{"compound": "SrAg2GaGe", "space_group": "I4mm", "method": "r²SCAN", "atomic volume [Å³/atom]": 21.6}
{"compound": "TiPdCoGa intermetallic", "space_group": "F-43m", "method": "r²SCAN", "density of states within about 0.2 eV of the Fermi energy [states/eV per atom]": 0.337, "avg. Fermi velocity v_F [10⁵ m/s]": 3.622, "spin polarization around the Fermi energy [%]": 47.13, "largest atomic spin magnetic moment [μ_B]": 1.649}